First-principles data

## CoMnSi2 in C2/m
MACE-MPA-0 (machine-learned potential) results
shear modulus (Hill average): 93.81 GPa
Young's modulus (Hill average): 250.9 GPa
elastic constant C11: 390.8 GPa
elastic constant C12: 160.2 GPa
elastic constant C13: 219.1 GPa
elastic constant C33: 331.1 GPa